Computed values

Y4As3Sb (No. 65), neutral As vacancy (site 1 of 2), supercell of 32 atoms | rMS-RPBEl | electronic DOS in a window of about ±0.4 eV centered on the Fermi energy: 0.175 states/eV per atom
IrSr3LiO6 (No. 167), Ni on the Ir site, 1 in every 4 substituted | PBEsol (remark: doubtful) | electronic DOS in a window of about ±0.4 eV centered on the Fermi energy: 0.311 states/eV per atom | spin polarization ratio near the Fermi energy: -24.89 % | total spin magnetic moment of the cell: 2.78 Bohr magnetons | largest local magnetic moment (spin contribution): 0.967 Bohr magnetons